a 3C-SiC crystal (F-43m) with 1.8×10²¹ indium atoms per cubic centimeter incorporated on 3.7% of its carbon sites (periodic dopants in the neutral charge state, lattice vectors of the r2SCAN-relaxed undoped host, spin-orbit effects omitted) was studied in TASK on r2SCAN geometries (remark: not checked against measurements), where its calculated mean energy of the minority-spin In p level in the gap (above the valence band edge) equals 1.94 eV, its calculated bottom of the minority-spin In p level in the gap (above the valence band edge) equals 1.06 eV, its calculated top of the minority-spin In p level in the gap (above the valence band edge) equals 2.59 eV, its filling of the minority-spin In p level in the gap equals 74 % and its share on In of the minority-spin In p level in the gap equals 32 %.